Simulation summary

Task: estimate the ωB97M-V/SMD//B3LYP-D4 result for the intermediate formed when HO$_2$⁻ oxidizes the Si-Ge bond of the SiGe model cluster Si(GeH$_3$)(OH)$_2$-GeH$_3$ in water (no further explicit waters, etchant at 1 mol/L, multistep oxidation; at this point: adduct).
Answer: Si-Ge Wiberg bond order (bond to the leaving group) 0.80, intrinsic atomic orbital charge on the central Si 1.30 e and intrinsic atomic orbital charge on the leaving Ge 0.09 e

Task: estimate the ωB97M-V/SMD//B3LYP-D4 result for the intermediate in the aqueous oxidation of the Si-Ge bond of Si(GeH3)2(OH)-GeH3 (a cluster model of SiGe) by peracetic acid with HF (3 further explicit waters, etchant at 1 mol/L, its parts already together, multistep oxidation; at this point: adduct).
Answer: Si-Ge Wiberg bond order (bond to the leaving group) 0.87, intrinsic atomic orbital charge on the central Si 0.83 e and intrinsic atomic orbital charge on the leaving Ge 0.16 e

Task: estimate the ωB97M-V/SMD//B3LYP-D4 result for the first intermediate in the aqueous cleavage of the Si-Ge bond of Si(GeH3)(OH)2-GeH3 (a cluster model of SiGe) by OH⁻ (4 further explicit waters, etchant at 1 mol/L, associative path; at this point: adduct).
Answer: Si-Ge Wiberg bond order (bond to the leaving group) 0.67, intrinsic atomic orbital charge on the central Si 1.32 e and intrinsic atomic orbital charge on the leaving Ge -0.06 e